First-principles data

* TaNb2WSe8 (Pmm2), neutral Nb vacancy (site 1 of 2), 48-atom cell: r²SCAN+D3(BJ) average outward breathing displacement of the defect's nearest neighbours -0.061 Å, maximum displacement of a host atom from its unrelaxed position 0.477 Å
* Zr2WMoS8 (Pmm2), neutral S vacancy (next to 1 W and 2 Zr), 24-atom cell: r²SCAN+D3(BJ) average outward breathing displacement of the defect's nearest neighbours 0.181 Å, maximum displacement of a host atom from its unrelaxed position 0.410 Å
* Sn$_{3}$Ge$_{2}$Si$_{2}$ (P1), Ge$_{Sn}^{0}$ defect (next to 3 Ge and 1 Sn), simulation box of 28 atoms: DFT-PBEsol average outward breathing displacement of the defect's nearest neighbours -0.132 Å, maximum displacement of a host atom from its unrelaxed position 0.165 Å
* Hf7C3 (R-3m), neutral Hf vacancy (site 1 of 4), 30-atom cell: DFT-r2SCAN average outward breathing displacement of the defect's nearest neighbours 0.003 Å, maximum displacement of a host atom from its unrelaxed position 0.039 Å